First-principles data

Q: What does DFT (r2SCAN) give for TaZnMgLaO6 [P42/n]?
A: The energy relative to competing phases is 35 meV/atom.

Task: estimate the DFT (r2SCAN) result for ThP2O7 [Cmcm].
Answer: energy relative to competing phases 14 meV/atom

Task: estimate the r2SCAN+rVV10 result for SnAlNaP2 [R3m].
Answer: energy relative to competing phases 18 meV/atom

Task: estimate the DFT (r2SCAN) result for Bi2O3 [R3].
Answer: energy relative to competing phases 38 meV/atom

Task: estimate the DFT (r2SCAN) result for PbSc2YN [P4/mmm].
Answer: energy relative to competing phases 119 meV/atom and DOS at E_F 0.69 per eV per atom

Q: What does r2SCAN+rVV10 give for ordered Ga0.2Al0.8N [R3m]?
A: The energy relative to competing phases is 8 meV/atom and the cohesive energy (E_coh) is 5.68 eV per atom.

Q: What does DFT (r2SCAN) give for Cu3Os5Er8 [Pm-3m]?
A: The energy relative to competing phases is 22 meV/atom and the DOS at E_F is 0.33 per eV per atom.

Task: estimate the r2SCAN+rVV10 result for RuAu5Sb5BrF36 [P-1] (remark: with spin-orbit coupling).
Answer: energy relative to competing phases 86 meV/atom

Task: estimate the DFT (r2SCAN) result for CdBe4Mg3H16 [P-4].
Answer: energy relative to competing phases 54 meV/atom

Q: What does DFT (r2SCAN) give for La2Th2Ge3 [I213] (remark: with spin-orbit coupling)?
A: The energy relative to competing phases is 42 meV/atom.

Q: What does r2SCAN+rVV10 give for Ba19Se21 [P-1]?
A: The energy relative to competing phases is 47 meV/atom.

Q: What does DFT (r2SCAN) give for YBiO4 [I41/a]?
A: The energy relative to competing phases is 8 meV/atom.

Q: What does r2SCAN+rVV10 give for BiW3Ta26 [P4/mmm] (remark: with spin-orbit coupling)?
A: The energy relative to competing phases is 61 meV/atom.

Task: estimate the DFT (r2SCAN) result for Na7Mg8Au7HfSn3Sb2O28 [P1] (remark: with spin-orbit coupling).
Answer: energy relative to competing phases 46 meV/atom

Task: estimate the DFT (r2SCAN) result for Pt3Co2Nb10 [Pnnm] (remark: with spin-orbit coupling).
Answer: energy relative to competing phases 42 meV/atom

Q: What does DFT (r2SCAN) give for In2Mo2ScC2 [P63/mmc]?
A: The energy relative to competing phases is 8 meV/atom and the DOS at E_F is 0.54 per eV per atom.

Task: estimate the DFT (r2SCAN) result for Ta2NiOs3Rh2 [P-4m2].
Answer: energy relative to competing phases 42 meV/atom and DOS at E_F 0.73 per eV per atom

Task: estimate the DFT (r2SCAN) result for Al5Si18C20PN4 [Pm].
Answer: energy relative to competing phases 45 meV/atom

Task: estimate the DFT (r2SCAN) result for Zr2Hf5Ca3N10 [R-3m].
Answer: energy relative to competing phases 21 meV/atom, cohesive energy (E_coh) 6.74 eV per atom and DOS at E_F 0.16 per eV per atom

Task: estimate the DFT (r2SCAN) result for Hf2Sc20Ba4Cs2Ge6N17 [I4/mmm].
Answer: energy relative to competing phases 95 meV/atom and DOS at E_F 0.23 per eV per atom

Q: What does DFT (r2SCAN) give for Hf3GeSi5 [Cmcm] (remark: with spin-orbit coupling)?
A: The energy relative to competing phases is 33 meV/atom.

Task: estimate the DFT (r2SCAN) result for Zr15Hf4ScLiO39 [P1].
Answer: energy relative to competing phases 34 meV/atom and cohesive energy (E_coh) 7.45 eV per atom

Q: What does DFT (r2SCAN) give for Sn4ZnPt5Pd4Sc5 [Imm2] (remark: with spin-orbit coupling)?
A: The energy relative to competing phases is 56 meV/atom.

Q: What does DFT (r2SCAN) give for Pb3HfO8 [P-421m]?
A: The energy relative to competing phases is 28 meV/atom.

Task: estimate the DFT (r2SCAN) result for Ba21OSe6S8F12 [P-31m].
Answer: energy relative to competing phases 30 meV/atom

Q: What does DFT (r2SCAN) give for Cu4MnTh [F-43m]?
A: The energy relative to competing phases is 41 meV/atom and the DOS at E_F is 0.53 per eV per atom.

Q: What does r2SCAN+rVV10 give for PbBaS2 [Amm2]?
A: The energy relative to competing phases is 17 meV/atom.

Task: estimate the DFT (r2SCAN) result for Be7HgTe8 [P-42m].
Answer: energy relative to competing phases 30 meV/atom

Q: What does DFT (r2SCAN) give for Zn41Hf4Sc18 [P3]?
A: The energy relative to competing phases is 26 meV/atom, the cohesive energy (E_coh) is 2.87 eV per atom and the DOS at E_F is 0.45 per eV per atom.

Q: What does DFT (r2SCAN) give for Zn2Pd [Fddd]?
A: The energy relative to competing phases is 6 meV/atom.

Task: estimate the DFT (r2SCAN) result for AlScHgSiO6 [C2] (remark: with spin-orbit coupling).
Answer: energy relative to competing phases 44 meV/atom

Q: What does DFT (r2SCAN) give for AuHf30SbC15Br29 [Cm] (remark: with spin-orbit coupling)?
A: The energy relative to competing phases is 42 meV/atom.